Computed values

## RaBaSiO4 [Pnma]
r2SCAN meta-GGA results
magnetic moment per atom: 0.00 μB/atom